interstitial H near the interface of nitrided SiO2 on 4H-SiC(11-20), 5.5 Å into the amorphous SiO2 from interface 1, bonded to 1 O at charge +1, bonded to 1 Si at charge -1; r²SCAN (remark: one site in one model; shallow levels aren't counted; its depth differs with its charge); trap charge state in equilibrium with EF at Ev of 4H-SiC 1 e; stable charge state for EF at the 4H-SiC conduction band minimum -1 e